DFT results

gaseous Al(CH3CH(CH2)CH3)2(CH2CHCH2), 10 Pa in 100 Pa of N2 / unimolecular rate theory on r²SCAN-D4//PBE0-D3(BJ) (remark: the same calculation in ωB97M-V missed its lab check on main-group rates) / upper-limit log10 k_tot (k_tot in s⁻¹), single-step unimolecular dissociation, all channels, 100 °C: -1.3 / upper-limit log10 k_tot (k_tot in s⁻¹), single-step unimolecular dissociation, all channels, 200 °C: 1.8 / upper-limit log10 k_tot (k_tot in s⁻¹), single-step unimolecular dissociation, all channels, 300 °C: 3.8 / upper-limit log10 k_tot (k_tot in s⁻¹), single-step unimolecular dissociation, all channels, 400 °C: 5.3 / conservative (lower-bound) decomposition temperature, total one-step unimolecular rate of 0.01 s⁻¹: 80 °C
gaseous CH3C(CH2)CH3, 10 Pa in N₂ diluent (100 Pa) / unimolecular rate theory on r²SCAN-D4//PBE0-D3(BJ) (remark: the same calculation in ωB97M-V missed its lab check on main-group rates; faster routes may be missing) / upper-limit log10 k_tot (k_tot in s⁻¹), single-step unimolecular dissociation, all channels, 100 °C: -30.7 / upper-limit log10 k_tot (k_tot in s⁻¹), single-step unimolecular dissociation, all channels, 200 °C: -20.5 / upper-limit log10 k_tot (k_tot in s⁻¹), single-step unimolecular dissociation, all channels, 300 °C: -13.8 / upper-limit log10 k_tot (k_tot in s⁻¹), single-step unimolecular dissociation, all channels, 400 °C: -9.0 / conservative (lower-bound) decomposition temperature, total one-step unimolecular rate of 0.01 s⁻¹: 635 °C
gaseous HfF4, 10 Pa in N₂ diluent (100 Pa) / unimolecular rate theory on ωB97M(2)//PBE0-D3(BJ) (remark: the same calculation in ωB97M-V missed its lab check on main-group rates; faster routes may be missing) / upper-limit log10 k_tot (k_tot in s⁻¹), single-step unimolecular dissociation, all channels, 100 °C: -76.3 / upper-limit log10 k_tot (k_tot in s⁻¹), single-step unimolecular dissociation, all channels, 200 °C: -55.4 / upper-limit log10 k_tot (k_tot in s⁻¹), single-step unimolecular dissociation, all channels, 300 °C: -42.7 / upper-limit log10 k_tot (k_tot in s⁻¹), single-step unimolecular dissociation, all channels, 400 °C: -33.9
gaseous (CH3)3CNH2, 10 Pa in 100 Pa of N2 / unimolecular rate theory on ωB97M(2)//PBE0-D3(BJ) (remark: the same calculation in ωB97M-V missed its lab check on main-group rates) / upper-limit log10 k_tot (k_tot in s⁻¹), single-step unimolecular dissociation, all channels, 100 °C: -27.5 / upper-limit log10 k_tot (k_tot in s⁻¹), single-step unimolecular dissociation, all channels, 200 °C: -18.6 / upper-limit log10 k_tot (k_tot in s⁻¹), single-step unimolecular dissociation, all channels, 300 °C: -12.3 / upper-limit log10 k_tot (k_tot in s⁻¹), single-step unimolecular dissociation, all channels, 400 °C: -7.6 / conservative (lower-bound) decomposition temperature, total one-step unimolecular rate of 0.01 s⁻¹: 575 °C
gaseous NbCp(CO)4, 10 Pa in N₂ diluent (100 Pa) / unimolecular rate theory on PBE0-D3(BJ) (remark: the same calculation in ωB97M-V missed its lab check on main-group rates; the fastest channel needs a change of spin, so may be far slower; a ground state's spin is unsure) / upper-limit log10 k_tot (k_tot in s⁻¹), single-step unimolecular dissociation, all channels, 100 °C: -7.8 / upper-limit log10 k_tot (k_tot in s⁻¹), single-step unimolecular dissociation, all channels, 200 °C: -1.8 / upper-limit log10 k_tot (k_tot in s⁻¹), single-step unimolecular dissociation, all channels, 300 °C: 2.0 / upper-limit log10 k_tot (k_tot in s⁻¹), single-step unimolecular dissociation, all channels, 400 °C: 4.6 / conservative (lower-bound) decomposition temperature, total one-step unimolecular rate of 0.01 s⁻¹: 195 °C
gaseous CH3CH(CH3)CH(CH3)CH3, 10 Pa in N₂ diluent (100 Pa) / unimolecular rate theory on r²SCAN-D4//PBE0-D3(BJ) (remark: the same calculation in ωB97M-V missed its lab check on main-group rates; faster routes may be missing) / upper-limit log10 k_tot (k_tot in s⁻¹), single-step unimolecular dissociation, all channels, 100 °C: -21.2 / upper-limit log10 k_tot (k_tot in s⁻¹), single-step unimolecular dissociation, all channels, 200 °C: -12.3 / upper-limit log10 k_tot (k_tot in s⁻¹), single-step unimolecular dissociation, all channels, 300 °C: -6.5 / upper-limit log10 k_tot (k_tot in s⁻¹), single-step unimolecular dissociation, all channels, 400 °C: -2.5 / conservative (lower-bound) decomposition temperature, total one-step unimolecular rate of 0.01 s⁻¹: 415 °C
gaseous Al(hfac)(CH3)2, 10 Pa in 100 Pa of N2, hfac: hexafluoroacetylacetonate / unimolecular rate theory on PBE0-D3(BJ) (remark: the same calculation in ωB97M-V missed its lab check on main-group rates; faster routes may be missing) / upper-limit log10 k_tot (k_tot in s⁻¹), single-step unimolecular dissociation, all channels, 100 °C: -16.5 / upper-limit log10 k_tot (k_tot in s⁻¹), single-step unimolecular dissociation, all channels, 200 °C: -9.2 / upper-limit log10 k_tot (k_tot in s⁻¹), single-step unimolecular dissociation, all channels, 300 °C: -4.4 / upper-limit log10 k_tot (k_tot in s⁻¹), single-step unimolecular dissociation, all channels, 400 °C: -1.0 / conservative (lower-bound) decomposition temperature, total one-step unimolecular rate of 0.01 s⁻¹: 370 °C
gaseous Ir(cod)Cp, 10 Pa in 100 Pa of N2, cod: 1,5-cyclooctadiene / unimolecular rate theory on ωB97M-V//PBE0-D3(BJ) (remark: this method missed its lab check on main-group rates; faster routes may be missing) / upper-limit log10 k_tot (k_tot in s⁻¹), single-step unimolecular dissociation, all channels, 100 °C: -36.4 / upper-limit log10 k_tot (k_tot in s⁻¹), single-step unimolecular dissociation, all channels, 200 °C: -25.0 / upper-limit log10 k_tot (k_tot in s⁻¹), single-step unimolecular dissociation, all channels, 300 °C: -17.6 / upper-limit log10 k_tot (k_tot in s⁻¹), single-step unimolecular dissociation, all channels, 400 °C: -12.3 / conservative (lower-bound) decomposition temperature, total one-step unimolecular rate of 0.01 s⁻¹: 750 °C
gaseous MoOBr3, 10 Pa in N₂ diluent (100 Pa) / unimolecular rate theory on r²SCAN-D4//PBE0-D3(BJ) (remark: the same calculation in ωB97M-V missed its lab check on main-group rates) / upper-limit log10 k_tot (k_tot in s⁻¹), single-step unimolecular dissociation, all channels, 100 °C: -24.5 / upper-limit log10 k_tot (k_tot in s⁻¹), single-step unimolecular dissociation, all channels, 200 °C: -16.2 / upper-limit log10 k_tot (k_tot in s⁻¹), single-step unimolecular dissociation, all channels, 300 °C: -11.0 / upper-limit log10 k_tot (k_tot in s⁻¹), single-step unimolecular dissociation, all channels, 400 °C: -7.4 / conservative (lower-bound) decomposition temperature, total one-step unimolecular rate of 0.01 s⁻¹: 665 °C
gaseous AlI3, 10 Pa in N₂ diluent (100 Pa) / unimolecular rate theory on ωB97M(2)//PBE0-D3(BJ) (remark: the same calculation in ωB97M-V missed its lab check on main-group rates; faster routes may be missing) / upper-limit log10 k_tot (k_tot in s⁻¹), single-step unimolecular dissociation, all channels, 100 °C: -31.8 / upper-limit log10 k_tot (k_tot in s⁻¹), single-step unimolecular dissociation, all channels, 200 °C: -22.0 / upper-limit log10 k_tot (k_tot in s⁻¹), single-step unimolecular dissociation, all channels, 300 °C: -16.1 / upper-limit log10 k_tot (k_tot in s⁻¹), single-step unimolecular dissociation, all channels, 400 °C: -12.0
gaseous SiI3N(C(CH3)(NCH(CH3)2))(CH(CH3)2), 10 Pa in N₂ diluent (100 Pa) / unimolecular rate theory on ωB97M-V//PBE0-D3(BJ) (remark: this method missed its lab check on main-group rates; faster routes may be missing) / upper-limit log10 k_tot (k_tot in s⁻¹), single-step unimolecular dissociation, all channels, 100 °C: -16.1 / upper-limit log10 k_tot (k_tot in s⁻¹), single-step unimolecular dissociation, all channels, 200 °C: -9.2 / upper-limit log10 k_tot (k_tot in s⁻¹), single-step unimolecular dissociation, all channels, 300 °C: -4.6 / upper-limit log10 k_tot (k_tot in s⁻¹), single-step unimolecular dissociation, all channels, 400 °C: -1.4 / conservative (lower-bound) decomposition temperature, total one-step unimolecular rate of 0.01 s⁻¹: 380 °C
gaseous cyclo[C(CH(CH3)2)CH2CH2CH(CH3)CH2CH], 10 Pa in N₂ diluent (100 Pa) / unimolecular rate theory on ωB97M-V//PBE0-D3(BJ) (remark: this method missed its lab check on main-group rates; faster routes may be missing) / upper-limit log10 k_tot (k_tot in s⁻¹), single-step unimolecular dissociation, all channels, 100 °C: -24.1 / upper-limit log10 k_tot (k_tot in s⁻¹), single-step unimolecular dissociation, all channels, 200 °C: -15.1 / upper-limit log10 k_tot (k_tot in s⁻¹), single-step unimolecular dissociation, all channels, 300 °C: -9.0 / upper-limit log10 k_tot (k_tot in s⁻¹), single-step unimolecular dissociation, all channels, 400 °C: -4.8 / conservative (lower-bound) decomposition temperature, total one-step unimolecular rate of 0.01 s⁻¹: 490 °C
gaseous Ni(PF3)4, 10 Pa in N₂ diluent (100 Pa) / unimolecular rate theory on r²SCAN-D4//PBE0-D3(BJ) (remark: the same calculation in ωB97M-V missed its lab check on main-group rates) / upper-limit log10 k_tot (k_tot in s⁻¹), single-step unimolecular dissociation, all channels, 100 °C: -3.6 / upper-limit log10 k_tot (k_tot in s⁻¹), single-step unimolecular dissociation, all channels, 200 °C: 1.6 / upper-limit log10 k_tot (k_tot in s⁻¹), single-step unimolecular dissociation, all channels, 300 °C: 4.9 / upper-limit log10 k_tot (k_tot in s⁻¹), single-step unimolecular dissociation, all channels, 400 °C: 6.3 / conservative (lower-bound) decomposition temperature, total one-step unimolecular rate of 0.01 s⁻¹: 125 °C
gaseous IrF3, 10 Pa in N₂ diluent (100 Pa) / unimolecular rate theory on CCSD(T)//PBE0-D3(BJ) (remark: the same calculation in ωB97M-V missed its lab check on main-group rates; the program warned about an electronic state) / upper-limit log10 k_tot (k_tot in s⁻¹), single-step unimolecular dissociation, all channels, 100 °C: -27.3 / upper-limit log10 k_tot (k_tot in s⁻¹), single-step unimolecular dissociation, all channels, 200 °C: -19.0 / upper-limit log10 k_tot (k_tot in s⁻¹), single-step unimolecular dissociation, all channels, 300 °C: -13.7 / upper-limit log10 k_tot (k_tot in s⁻¹), single-step unimolecular dissociation, all channels, 400 °C: -10.0
gaseous CF3CHCHC(CF3)O, 10 Pa in 100 Pa of N2 / unimolecular rate theory on CCSD(T)//PBE0-D3(BJ) (remark: the same calculation in ωB97M-V missed its lab check on main-group rates; faster routes may be missing) / upper-limit log10 k_tot (k_tot in s⁻¹), single-step unimolecular dissociation, all channels, 100 °C: -27.2 / upper-limit log10 k_tot (k_tot in s⁻¹), single-step unimolecular dissociation, all channels, 200 °C: -17.1 / upper-limit log10 k_tot (k_tot in s⁻¹), single-step unimolecular dissociation, all channels, 300 °C: -10.6 / upper-limit log10 k_tot (k_tot in s⁻¹), single-step unimolecular dissociation, all channels, 400 °C: -6.0 / conservative (lower-bound) decomposition temperature, total one-step unimolecular rate of 0.01 s⁻¹: 520 °C
gaseous RuCl4, 10 Pa in N₂ diluent (100 Pa) / unimolecular rate theory on CCSD(T)//PBE0-D3(BJ) (remark: the same calculation in ωB97M-V missed its lab check on main-group rates; the fastest channel needs a change of spin, so may be far slower; a ground state's spin is unsure; the program warned about an electronic state) / upper-limit log10 k_tot (k_tot in s⁻¹), single-step unimolecular dissociation, all channels, 100 °C: -18.2 / upper-limit log10 k_tot (k_tot in s⁻¹), single-step unimolecular dissociation, all channels, 200 °C: -11.5 / upper-limit log10 k_tot (k_tot in s⁻¹), single-step unimolecular dissociation, all channels, 300 °C: -7.3 / upper-limit log10 k_tot (k_tot in s⁻¹), single-step unimolecular dissociation, all channels, 400 °C: -4.4 / conservative (lower-bound) decomposition temperature, total one-step unimolecular rate of 0.01 s⁻¹: 520 °C
gaseous AlH(CH3)F, 10 Pa in N₂ diluent (100 Pa) / unimolecular rate theory on ωB97M-V//PBE0-D3(BJ) (remark: this method missed its lab check on main-group rates) / upper-limit log10 k_tot (k_tot in s⁻¹), single-step unimolecular dissociation, all channels, 100 °C: -32.0 / upper-limit log10 k_tot (k_tot in s⁻¹), single-step unimolecular dissociation, all channels, 200 °C: -22.0 / upper-limit log10 k_tot (k_tot in s⁻¹), single-step unimolecular dissociation, all channels, 300 °C: -15.4 / upper-limit log10 k_tot (k_tot in s⁻¹), single-step unimolecular dissociation, all channels, 400 °C: -10.8 / conservative (lower-bound) decomposition temperature, total one-step unimolecular rate of 0.01 s⁻¹: 760 °C
gaseous CH2CHNH2, 10 Pa in N₂ diluent (100 Pa) / unimolecular rate theory on ωB97M(2)//PBE0-D3(BJ) (remark: the same calculation in ωB97M-V missed its lab check on main-group rates; faster routes may be missing) / upper-limit log10 k_tot (k_tot in s⁻¹), single-step unimolecular dissociation, all channels, 100 °C: -35.9 / upper-limit log10 k_tot (k_tot in s⁻¹), single-step unimolecular dissociation, all channels, 200 °C: -24.9 / upper-limit log10 k_tot (k_tot in s⁻¹), single-step unimolecular dissociation, all channels, 300 °C: -17.7 / upper-limit log10 k_tot (k_tot in s⁻¹), single-step unimolecular dissociation, all channels, 400 °C: -12.6
gaseous AlI, 10 Pa in N₂ diluent (100 Pa) / unimolecular rate theory on r²SCAN-D4//PBE0-D3(BJ) (remark: the same calculation in ωB97M-V missed its lab check on main-group rates) / upper-limit log10 k_tot (k_tot in s⁻¹), single-step unimolecular dissociation, all channels, 100 °C: -41.9 / upper-limit log10 k_tot (k_tot in s⁻¹), single-step unimolecular dissociation, all channels, 200 °C: -31.6 / upper-limit log10 k_tot (k_tot in s⁻¹), single-step unimolecular dissociation, all channels, 300 °C: -24.9 / upper-limit log10 k_tot (k_tot in s⁻¹), single-step unimolecular dissociation, all channels, 400 °C: -20.2
gaseous NiI2, 10 Pa in N₂ diluent (100 Pa) / unimolecular rate theory on r²SCAN-D4//PBE0-D3(BJ) (remark: the same calculation in ωB97M-V missed its lab check on main-group rates; spin-orbit coupling is treated only roughly) / upper-limit log10 k_tot (k_tot in s⁻¹), single-step unimolecular dissociation, all channels, 100 °C: -28.3 / upper-limit log10 k_tot (k_tot in s⁻¹), single-step unimolecular dissociation, all channels, 200 °C: -20.2 / upper-limit log10 k_tot (k_tot in s⁻¹), single-step unimolecular dissociation, all channels, 300 °C: -14.9 / upper-limit log10 k_tot (k_tot in s⁻¹), single-step unimolecular dissociation, all channels, 400 °C: -11.2
gaseous Rh(C2H4)2Cp, 10 Pa in 100 Pa of N2 / unimolecular rate theory on ωB97M-V//PBE0-D3(BJ) (remark: this method missed its lab check on main-group rates) / upper-limit log10 k_tot (k_tot in s⁻¹), single-step unimolecular dissociation, all channels, 100 °C: -3.8 / upper-limit log10 k_tot (k_tot in s⁻¹), single-step unimolecular dissociation, all channels, 200 °C: 0.8 / upper-limit log10 k_tot (k_tot in s⁻¹), single-step unimolecular dissociation, all channels, 300 °C: 3.8 / upper-limit log10 k_tot (k_tot in s⁻¹), single-step unimolecular dissociation, all channels, 400 °C: 5.6 / conservative (lower-bound) decomposition temperature, total one-step unimolecular rate of 0.01 s⁻¹: 135 °C
gaseous CH2CHCHCCH2, 10 Pa in N₂ diluent (100 Pa) / unimolecular rate theory on r²SCAN-D4//PBE0-D3(BJ) (remark: the same calculation in ωB97M-V missed its lab check on main-group rates; faster routes may be missing) / upper-limit log10 k_tot (k_tot in s⁻¹), single-step unimolecular dissociation, all channels, 100 °C: -29.4 / upper-limit log10 k_tot (k_tot in s⁻¹), single-step unimolecular dissociation, all channels, 200 °C: -19.5 / upper-limit log10 k_tot (k_tot in s⁻¹), single-step unimolecular dissociation, all channels, 300 °C: -13.1 / upper-limit log10 k_tot (k_tot in s⁻¹), single-step unimolecular dissociation, all channels, 400 °C: -8.5 / conservative (lower-bound) decomposition temperature, total one-step unimolecular rate of 0.01 s⁻¹: 620 °C
gaseous CH2C(NH2)NH2, 10 Pa in 100 Pa of N2 / unimolecular rate theory on CCSD(T)//PBE0-D3(BJ) (remark: the same calculation in ωB97M-V missed its lab check on main-group rates; faster routes may be missing) / upper-limit log10 k_tot (k_tot in s⁻¹), single-step unimolecular dissociation, all channels, 100 °C: -33.0 / upper-limit log10 k_tot (k_tot in s⁻¹), single-step unimolecular dissociation, all channels, 200 °C: -22.4 / upper-limit log10 k_tot (k_tot in s⁻¹), single-step unimolecular dissociation, all channels, 300 °C: -15.5 / upper-limit log10 k_tot (k_tot in s⁻¹), single-step unimolecular dissociation, all channels, 400 °C: -10.6 / conservative (lower-bound) decomposition temperature, total one-step unimolecular rate of 0.01 s⁻¹: 700 °C
gaseous ScCp3, 10 Pa in N₂ diluent (100 Pa) / unimolecular rate theory on PBE0-D3(BJ) (remark: the same calculation in ωB97M-V missed its lab check on main-group rates) / upper-limit log10 k_tot (k_tot in s⁻¹), single-step unimolecular dissociation, all channels, 100 °C: -18.2 / upper-limit log10 k_tot (k_tot in s⁻¹), single-step unimolecular dissociation, all channels, 200 °C: -9.8 / upper-limit log10 k_tot (k_tot in s⁻¹), single-step unimolecular dissociation, all channels, 300 °C: -4.4 / upper-limit log10 k_tot (k_tot in s⁻¹), single-step unimolecular dissociation, all channels, 400 °C: -0.6 / conservative (lower-bound) decomposition temperature, total one-step unimolecular rate of 0.01 s⁻¹: 360 °C